Relaxed structures from a DFT study of Te on Sb's site at the Sb core of the 30° Shockley partial in GaSb (F-43m)

They can include metastable forms and reference structures, such as a clean host or a free molecule. Learned potentials proposed many of the starting structures, and made any amorphous part.

The defect in the dipole's cell (Ga288Sb287Te, charge +1), relaxed in r2SCAN:
576
Lattice="23.1983 -21.2788 1.0439 21.9976 21.2788 -0.9209 0 0 17.3492" pbc="T T T"
Sb 13.518 10.177 -0.386
Ga 31.08 11.091 -0.317
Sb 18.599 6.634 -0.198
Sb 26.131 6.631 -0.166
Ga 21.109 7.51 -0.164
Ga 28.627 7.516 -0.223
Sb 21.085 10.169 -0.179
Sb 28.596 10.172 -0.231
Ga 16.041 11.051 -0.249
Ga 23.592 11.05 -0.176
Sb 16.068 13.716 -0.218
Ga 26.102 14.599 -0.174
Sb 23.708 3.088 -0.078
Ga 18.66 3.976 -0.125
Ga 26.202 3.975 -0.105
Sb 23.6 13.71 -0.138
Ga 18.589 14.593 -0.147
Sb 18.657 17.253 -0.053
Sb 26.143 17.256 -0.09
Ga 16.352 0.438 0.049
Ga 21.177 18.151 -0.028
Sb 13.881 -0.472 0.125
Ga 23.831 0.433 0.054
Ga 14.013 -3.121 0.287
Ga 29.068 -3.098 0.267
Sb 31.695 -7.507 0.437
Sb 34.227 -3.881 0.436
Ga 11.576 -6.685 0.472
Ga 34.212 -6.568 0.538
Sb 11.548 -4.044 0.454
Sb 9.078 -7.551 0.632
Ga 6.643 -3.125 0.754
Ga 36.771 -3.041 0.932
Sb 6.783 -0.455 0.932
Ga 4.316 0.463 1.023
Sb 44.577 -0.46 1.201
Ga 42.106 0.447 1.264
Sb 4.586 3.115 1.307
Sb 36.933 -0.396 1.419
Ga 7.145 3.972 1.378
Sb 7.191 6.638 1.488
Ga 37.319 4.055 1.627
Sb 37.359 6.694 1.665
Ga 9.726 7.493 1.691
Sb 12.331 3.03 1.841
Sb 34.834 3.218 1.83
Ga 32.363 7.576 1.799
Sb 32.341 10.217 1.822
Ga 12.257 11.093 1.755
Sb 14.801 6.621 1.865
Sb 29.889 6.642 1.935
Sb 17.307 10.17 1.933
Ga 27.343 11.048 1.947
Ga 14.847 3.955 1.952
Ga 29.95 3.985 2.006
Sb 22.371 6.626 2.013
Ga 17.319 7.506 1.956
Ga 24.873 7.508 2.003
Sb 24.844 10.164 1.99
Ga 19.822 11.049 1.986
Sb 19.841 13.712 2.025
Sb 27.336 13.702 1.982
Ga 22.352 14.598 2.04
Te 10.249 -0.634 2.122
Sb 32.521 -0.439 2.13
Sb 19.936 3.091 2.065
Sb 27.464 3.091 2.066
Ga 22.439 3.97 2.077
Sb 22.411 17.258 2.132
Ga 24.921 18.158 2.103
Sb 25.133 -0.453 2.211
Ga 20.068 0.438 2.229
Ga 27.625 0.436 2.169
Sb 17.573 -0.447 2.261
Ga 12.669 0.419 2.308
Sb 20.264 -18.166 2.389
Ga 22.768 -17.267 2.353
Sb 22.839 -14.611 2.439
Ga 25.351 -13.725 2.45
Ga 22.835 -6.642 2.442
Sb 22.772 -3.986 2.369
Ga 17.738 -3.099 2.387
Ga 25.276 -3.108 2.376
Ga 17.852 -13.707 2.499
Sb 17.858 -11.056 2.522
Sb 25.375 -11.067 2.479
Ga 20.357 -10.176 2.477
Ga 27.892 -10.192 2.526
Sb 20.333 -7.522 2.456
Sb 27.883 -7.531 2.496
Ga 15.307 -6.648 2.527
Sb 15.253 -3.995 2.464
Sb 30.355 -3.982 2.478
Ga 32.863 -3.056 2.532
Ga 12.839 -10.177 2.642
Ga 30.398 -6.643 2.579
Sb 32.945 -11.104 2.689
Sb 12.81 -7.525 2.651
Sb 35.477 -7.505 2.742
Ga 10.328 -3.228 2.675
Ga 34.808 0.706 2.668
Ga 7.833 -6.696 2.829
Sb 7.833 -4.05 2.901
Ga 38.008 -6.658 2.983
Sb 38.063 -3.995 3.076
Ga 40.61 -3.13 3.166
Sb 3.091 -0.452 3.197
Ga 8.035 0.456 3.151
Ga 0.606 0.452 3.279
Sb 40.879 -0.475 3.414
Ga 38.413 0.391 3.522
Sb 8.427 3.075 3.565
Sb 38.541 3.081 3.739
Ga 36.11 7.577 3.842
Ga 10.998 3.882 3.943
Sb 10.992 6.573 3.902
Ga 33.629 4.176 3.988
Sb 33.591 6.784 3.98
Ga 13.511 7.495 4.008
Sb 13.515 10.176 3.953
Ga 31.094 11.062 4.02
Sb 18.594 6.627 4.141
Ga 28.634 7.521 4.11
Sb 28.598 10.173 4.106
Ga 16.037 11.056 4.09
Sb 16.059 13.725 4.123
Sb 16.145 3.084 4.162
Sb 31.211 3.094 4.158
Ga 18.658 3.969 4.215
Ga 26.203 3.97 4.23
Sb 26.14 6.627 4.168
Ga 21.104 7.506 4.173
Sb 21.083 10.165 4.157
Ga 23.59 11.049 4.162
Sb 23.601 13.708 4.199
Ga 18.582 14.595 4.196
Ga 26.105 14.595 4.169
Ga 31.281 0.411 4.309
Sb 23.711 3.087 4.255
Sb 18.642 17.256 4.297
Sb 26.147 17.255 4.254
Ga 21.162 18.153 4.312
Sb 28.812 -0.455 4.389
Sb 21.378 -0.449 4.384
Ga 16.288 0.436 4.423
Ga 23.869 0.433 4.368
Sb 24.008 -18.161 4.515
Ga 26.533 -17.267 4.525
Ga 21.505 -3.103 4.525
Ga 19.022 -17.273 4.573
Sb 19.089 -14.615 4.65
Sb 26.605 -14.608 4.62
Ga 21.589 -13.726 4.613
Sb 21.607 -11.067 4.642
Ga 24.114 -10.185 4.643
Sb 24.096 -7.528 4.62
Ga 26.607 -6.654 4.65
Ga 19.074 -6.642 4.622
Sb 19.012 -3.988 4.551
Sb 26.549 -3.996 4.567
Ga 14.01 -3.127 4.645
Ga 29.055 -3.102 4.61
Sb 13.79 -0.479 4.559
Ga 29.131 -13.732 4.688
Sb 29.162 -11.066 4.71
Ga 16.605 -10.177 4.698
Sb 16.579 -7.527 4.68
Sb 14.112 -11.063 4.779
Ga 31.687 -10.184 4.83
Sb 31.7 -7.505 4.773
Ga 11.554 -6.649 4.844
Sb 34.245 -3.883 4.769
Ga 34.219 -6.57 4.872
Sb 11.527 -3.986 4.89
Sb 9.075 -7.569 4.98
Ga 6.655 -3.145 5.124
Ga 36.812 -3.084 5.248
Ga 34.891 0.702 5.181
Sb 6.851 -0.483 5.32
Ga 4.373 0.456 5.37
Sb 44.525 -0.456 5.55
Ga 42.041 0.447 5.638
Sb 4.59 3.113 5.647
Sb 37.171 -0.466 5.703
Ga 7.136 3.982 5.724
Sb 7.191 6.645 5.822
Ga 37.343 4.062 5.914
Sb 37.367 6.698 5.985
Ga 9.724 7.496 6.034
Sb 34.873 3.2 6.079
Ga 12.255 11.094 6.094
Sb 12.317 3.018 6.201
Sb 14.795 6.613 6.208
Ga 32.356 7.578 6.185
Sb 32.341 10.214 6.185
Ga 14.842 3.944 6.298
Ga 29.941 3.986 6.305
Sb 22.374 6.626 6.347
Sb 29.881 6.642 6.275
Ga 17.315 7.501 6.294
Ga 24.875 7.504 6.336
Sb 17.304 10.165 6.268
Sb 24.84 10.159 6.327
Ga 19.821 11.043 6.322
Ga 27.339 11.036 6.288
Sb 27.327 13.688 6.328
Sb 32.742 -0.381 6.414
Sb 19.946 3.091 6.4
Sb 27.458 3.089 6.405
Ga 22.446 3.97 6.413
Sb 19.841 13.704 6.359
Ga 22.351 14.593 6.375
Ga 24.913 18.156 6.442
Ga 20.121 0.439 6.535
Ga 27.578 0.434 6.546
Sb 22.407 17.253 6.463
Sb 17.641 -0.457 6.555
Sb 25.101 -0.458 6.567
Sb 20.252 -18.166 6.731
Ga 22.761 -17.266 6.693
Sb 22.77 -3.989 6.706
Ga 17.759 -3.11 6.716
Ga 25.272 -3.111 6.713
Sb 22.835 -14.609 6.777
Ga 17.859 -13.705 6.828
Ga 25.347 -13.721 6.787
Sb 25.376 -11.062 6.816
Ga 20.358 -10.177 6.813
Sb 20.332 -7.523 6.793
Sb 27.892 -7.52 6.834
Ga 22.833 -6.644 6.78
Sb 15.28 -4.014 6.798
Sb 30.378 -3.959 6.81
Ga 12.546 0.408 6.77
Sb 17.86 -11.056 6.857
Ga 27.895 -10.184 6.867
Ga 15.325 -6.667 6.857
Ga 30.41 -6.626 6.913
Ga 32.892 -3.017 6.854
Sb 32.944 -11.102 7.027
Ga 12.853 -10.224 6.961
Sb 12.842 -7.586 6.953
Sb 35.471 -7.504 7.083
Ga 7.823 -6.721 7.175
Ga 10.305 -3.24 7.155
Ga 37.999 -6.654 7.333
Sb 7.819 -4.083 7.273
Sb 38.043 -3.989 7.441
Ga 40.583 -3.116 7.513
Sb 3.079 -0.451 7.508
Ga 0.611 0.458 7.583
Ga 7.944 0.472 7.566
Sb 10.296 -0.667 7.823
Sb 40.76 -0.451 7.795
Ga 38.272 0.486 7.95
Sb 8.392 3.089 7.915
Sb 38.507 3.146 8.088
Sb 10.985 6.576 8.244
Ga 36.117 7.55 8.178
Ga 10.979 3.888 8.29
Ga 33.643 4.008 8.302
Sb 33.627 6.664 8.306
Ga 13.508 7.496 8.348
Sb 13.514 10.176 8.289
Sb 28.593 10.159 8.446
Ga 16.038 11.049 8.426
Ga 31.078 11.071 8.362
Sb 16.169 3.083 8.498
Sb 31.176 3.119 8.486
Ga 18.671 3.979 8.549
Sb 18.602 6.635 8.477
Sb 26.13 6.626 8.508
Ga 21.112 7.51 8.51
Ga 28.625 7.507 8.452
Sb 21.083 10.167 8.495
Ga 23.59 11.047 8.5
Sb 16.065 13.715 8.456
Sb 23.592 13.706 8.539
Ga 18.586 14.592 8.526
Ga 26.093 14.592 8.51
Ga 31.402 0.475 8.557
Sb 23.711 3.085 8.594
Ga 26.203 3.972 8.568
Sb 26.123 17.248 8.596
Sb 18.649 17.252 8.619
Ga 21.167 18.152 8.643
Sb 21.362 -0.452 8.731
Sb 28.909 -0.447 8.69
Ga 16.452 0.442 8.728
Ga 23.845 0.431 8.718
Sb 24.009 -18.159 8.85
Sb 14.006 -0.486 8.823
Ga 19.015 -17.267 8.916
Ga 26.532 -17.264 8.865
Sb 19.016 -3.994 8.891
Sb 26.556 -3.987 8.902
Ga 21.507 -3.106 8.863
Ga 29.067 -3.098 8.941
Sb 19.082 -14.609 8.99
Sb 26.604 -14.606 8.955
Ga 21.585 -13.723 8.952
Ga 29.132 -13.74 9.031
Sb 21.607 -11.064 8.981
Sb 29.162 -11.071 9.049
Ga 16.602 -10.192 9.036
Ga 24.114 -10.182 8.981
Sb 16.58 -7.541 9.021
Sb 24.1 -7.523 8.957
Ga 19.073 -6.649 8.961
Ga 26.612 -6.647 8.986
Ga 14.036 -3.15 8.975
Sb 14.109 -11.086 9.119
Sb 31.694 -7.505 9.112
Sb 34.227 -3.879 9.11
Ga 31.684 -10.184 9.169
Ga 11.612 -6.823 9.167
Ga 34.211 -6.566 9.212
Sb 11.623 -4.211 9.187
Sb 9.08 -7.577 9.32
Ga 6.614 -3.124 9.462
Ga 36.772 -3.039 9.605
Sb 6.654 -0.453 9.665
Ga 4.216 0.477 9.738
Sb 44.561 -0.459 9.859
Ga 42.093 0.45 9.929
Sb 4.57 3.119 9.995
Sb 36.936 -0.394 10.091
Ga 7.134 3.973 10.09
Sb 7.185 6.639 10.173
Ga 37.318 4.057 10.302
Sb 37.357 6.695 10.342
Ga 9.72 7.495 10.377
Ga 12.255 11.094 10.43
Sb 12.362 3.033 10.517
Sb 34.833 3.218 10.505
Sb 14.81 6.63 10.54
Ga 32.362 7.564 10.474
Sb 32.345 10.201 10.499
Ga 14.867 3.967 10.628
Sb 29.887 6.635 10.611
Ga 17.326 7.513 10.631
Sb 17.308 10.174 10.608
Ga 27.341 11.043 10.622
Sb 19.948 3.092 10.739
Sb 27.462 3.088 10.741
Ga 29.948 3.979 10.682
Sb 22.375 6.628 10.687
Ga 24.876 7.507 10.677
Sb 24.842 10.162 10.665
Ga 19.822 11.051 10.661
Sb 19.835 13.711 10.7
Sb 27.335 13.694 10.659
Ga 22.344 14.595 10.716
Sb 10.36 -0.684 10.795
Sb 32.521 -0.438 10.806
Ga 27.622 0.433 10.845
Ga 22.446 3.972 10.75
Sb 22.392 17.254 10.807
Ga 24.895 18.154 10.784
Sb 17.661 -0.456 10.924
Sb 25.129 -0.454 10.888
Ga 20.131 0.442 10.896
Ga 22.761 -17.264 11.028
Sb 22.773 -3.986 11.045
Ga 12.746 0.424 10.957
Sb 20.258 -18.165 11.063
Sb 22.835 -14.608 11.113
Ga 25.347 -13.723 11.125
Sb 20.333 -7.522 11.133
Ga 22.835 -6.642 11.118
Sb 15.29 -4.017 11.14
Ga 17.767 -3.111 11.057
Ga 25.276 -3.108 11.051
Ga 17.852 -13.709 11.175
Sb 17.857 -11.059 11.2
Sb 25.372 -11.065 11.154
Ga 20.356 -10.177 11.152
Ga 27.89 -10.191 11.206
Sb 27.881 -7.53 11.173
Ga 15.329 -6.67 11.197
Sb 30.353 -3.981 11.154
Ga 32.863 -3.055 11.207
Ga 12.864 -10.253 11.317
Sb 12.862 -7.623 11.327
Ga 30.396 -6.642 11.255
Ga 10.361 -3.288 11.324
Ga 34.809 0.706 11.343
Sb 32.942 -11.102 11.365
Sb 35.475 -7.504 11.416
Ga 7.83 -6.697 11.507
Sb 7.845 -4.057 11.581
Ga 38.006 -6.657 11.657
Sb 38.062 -3.994 11.75
Ga 40.607 -3.129 11.841
Ga 8.075 0.409 11.787
Sb 3.001 -0.455 11.884
Ga 0.539 0.46 11.957
Sb 40.881 -0.474 12.088
Ga 38.413 0.392 12.198
Sb 8.445 3.04 12.241
Sb 38.538 3.084 12.417
Ga 36.114 7.567 12.531
Ga 11.014 3.873 12.621
Sb 10.997 6.566 12.573
Sb 13.516 10.178 12.626
Ga 33.629 4.173 12.666
Sb 33.592 6.781 12.658
Ga 13.513 7.499 12.681
Ga 31.093 11.059 12.692
Sb 16.165 3.088 12.835
Sb 31.21 3.092 12.835
Sb 18.602 6.634 12.814
Sb 26.139 6.627 12.844
Ga 21.11 7.511 12.847
Ga 28.634 7.518 12.785
Sb 21.085 10.168 12.831
Sb 28.598 10.169 12.78
Ga 16.037 11.058 12.765
Ga 23.591 11.05 12.836
Sb 16.058 13.727 12.798
Ga 26.1 14.598 12.839
Sb 23.711 3.088 12.932
Ga 18.668 3.978 12.886
Ga 26.203 3.97 12.906
Sb 23.599 13.709 12.873
Ga 18.58 14.596 12.872
Sb 26.146 17.254 12.919
Ga 31.279 0.41 12.986
Sb 18.637 17.256 12.973
Ga 21.155 18.153 12.992
Sb 28.808 -0.455 13.068
Sb 21.385 -0.448 13.078
Ga 16.383 0.44 13.058
Ga 23.873 0.434 13.052
Sb 23.995 -18.159 13.192
Ga 19.02 -17.272 13.25
Ga 26.521 -17.26 13.21
Sb 19.018 -3.988 13.236
Sb 26.546 -3.995 13.244
Ga 21.51 -3.102 13.204
Sb 13.923 -0.467 13.17
Sb 19.087 -14.614 13.328
Sb 26.599 -14.603 13.297
Ga 21.587 -13.724 13.29
Sb 21.604 -11.065 13.32
Ga 24.111 -10.184 13.32
Sb 24.093 -7.526 13.297
Ga 26.604 -6.652 13.326
Ga 19.077 -6.643 13.302
Ga 14.017 -3.127 13.29
Ga 29.053 -3.101 13.286
Ga 29.13 -13.738 13.376
Sb 29.162 -11.07 13.388
Ga 16.607 -10.179 13.378
Sb 16.583 -7.53 13.366
Sb 31.699 -7.505 13.448
Sb 34.245 -3.883 13.445
Sb 14.118 -11.077 13.479
Ga 31.686 -10.184 13.508
Ga 11.594 -6.728 13.481
Ga 34.219 -6.57 13.547
Sb 11.573 -4.097 13.506
Sb 9.088 -7.576 13.646
Ga 6.641 -3.107 13.778
Ga 36.813 -3.084 13.924
Ga 34.894 0.7 13.858
Sb 6.772 -0.447 13.959
Ga 4.31 0.459 14.022
Sb 44.507 -0.456 14.243
Ga 42.027 0.447 14.324
Sb 4.585 3.108 14.318
Sb 37.175 -0.467 14.379
Ga 7.154 3.941 14.404
Sb 7.197 6.617 14.498
Ga 37.344 4.061 14.597
Sb 37.367 6.698 14.675
Ga 9.727 7.487 14.705
Sb 10.216 -0.626 14.834
Sb 34.874 3.198 14.756
Ga 12.255 11.092 14.768
Sb 12.356 3.015 14.857
Sb 14.808 6.627 14.877
Ga 32.356 7.582 14.86
Sb 17.31 10.173 14.942
Sb 32.341 10.219 14.86
Ga 14.851 3.963 14.963
Ga 29.941 3.988 14.982
Sb 22.375 6.628 15.023
Sb 29.882 6.644 14.951
Ga 17.323 7.512 14.966
Ga 24.877 7.508 15.011
Sb 24.843 10.164 15
Ga 19.825 11.048 14.997
Ga 27.343 11.046 14.959
Sb 19.844 13.708 15.034
Sb 27.337 13.699 14.992
Ga 22.353 14.596 15.049
Sb 32.744 -0.381 15.089
Sb 19.944 3.093 15.078
Sb 27.457 3.09 15.082
Ga 22.444 3.972 15.09
Sb 22.412 17.254 15.138
Ga 24.918 18.157 15.108
Ga 20.11 0.441 15.227
Ga 27.575 0.435 15.226
Sb 25.096 -0.456 15.253
Sb 17.628 -0.449 15.251
Ga 12.567 0.377 15.299
Sb 20.247 -18.166 15.408
Ga 22.756 -17.266 15.372
Sb 22.767 -3.987 15.389
Ga 17.751 -3.103 15.393
Ga 25.27 -3.109 15.393
Sb 22.833 -14.608 15.454
Ga 17.858 -13.703 15.508
Ga 25.345 -13.72 15.465
Sb 17.858 -11.054 15.54
Sb 25.376 -11.06 15.492
Ga 20.356 -10.175 15.493
Ga 27.894 -10.183 15.543
Sb 20.329 -7.52 15.476
Sb 27.892 -7.519 15.509
Ga 15.317 -6.652 15.534
Ga 22.831 -6.643 15.46
Sb 15.268 -3.999 15.467
Sb 30.378 -3.959 15.485
Ga 32.892 -3.018 15.53
Ga 30.41 -6.626 15.588
Sb 32.944 -11.108 15.7
Ga 12.851 -10.208 15.655
Sb 12.835 -7.568 15.651
Ga 10.315 -3.105 15.656
Sb 35.471 -7.505 15.758
Ga 7.831 -6.689 15.831
Sb 7.853 -4.051 15.905
Ga 37.999 -6.655 16.009
Sb 38.043 -3.989 16.118
Ga 40.584 -3.117 16.193
Sb 3.08 -0.452 16.186
Ga 8.191 0.387 16.168
Ga 0.612 0.456 16.271
Sb 40.76 -0.453 16.483
Ga 38.273 0.482 16.631
Sb 8.429 3.041 16.587
Sb 38.51 3.141 16.767
Ga 10.986 3.881 16.931
Sb 10.996 6.571 16.911
Ga 36.112 7.566 16.863
Ga 33.644 4.012 16.977
Sb 33.626 6.669 16.983
Ga 13.512 7.498 17.017
Ga 31.405 0.477 17.232
Sb 16.155 3.087 17.169
Sb 31.177 3.121 17.161
Sb 21.341 -0.449 17.425
Sb 28.912 -0.446 17.365
Sb 24.012 -18.16 17.523
Ga 26.536 -17.264 17.533
Ga 21.495 -3.103 17.543
Ga 19.017 -17.268 17.594
Sb 26.607 -14.607 17.629
Ga 21.586 -13.724 17.63
Sb 24.101 -7.523 17.633
Ga 19.063 -6.641 17.641
Sb 19 -3.985 17.574
Sb 26.557 -3.986 17.578
Sb 19.084 -14.61 17.667
Ga 29.138 -13.744 17.697
Sb 21.608 -11.065 17.657
Sb 29.164 -11.075 17.72
Ga 16.596 -10.179 17.716
Ga 24.115 -10.182 17.657
Sb 16.567 -7.526 17.702
Ga 26.613 -6.646 17.661
Sb 14.1 -11.064 17.814
Ga 31.687 -10.187 17.841
